First-principles data

At the BLYP+D3(BJ) level, the TlRbTe(010) surface (Pnma, No. 62) (7.7 Å thick film) (remark: doubtful: it includes the strain energy of another functional's geometry) shows a surface energy of 0.4 J/m2.
At the DFT (PBEsol) level, the indium metal(001) surface (I4/mmm, No. 139) (11.3 Å thick film) shows a density of states within about 0.2 eV of the Fermi level of 0.500 states/eV per atom.